Task: estimate the RPBE//rev-vdW-DF2 result for CCO* dissociation to C2* + O* at the (101̄5) surface of ruthenium.
Answer: activation barrier from the adsorbed reactant 1.16 eV

Q: What does RPBE//rev-vdW-DF2 give for SiHOC(CF₃)(CHC(CF₃)(O))_ad → hfac_ad + SiH_ad at the rhodium (211) surface (hfac: hexafluoroacetylacetonate) (remark: a lower path, on which other bonds change too, may exist; the saddle is mainly another motion than the bond's breaking)?
A: The activation barrier from the adsorbed reactant is 1.52 eV.

Q: What does RPBE//rev-vdW-DF2 give for Mo(PF)F₂* dissociation to Mo(PF)F* + F* at the (110) surface of molybdenum?
A: The activation barrier from the adsorbed reactant is 0.37 eV.

Task: estimate the optB88-vdW//rev-vdW-DF2 result for SiF₂CH₃* dissociation to SiFCH₃* + F* at the (111) surface of iridium (remark: the same calculation in rev-vdW-DF2 missed its lab check).
Answer: activation barrier from the adsorbed reactant 1.46 eV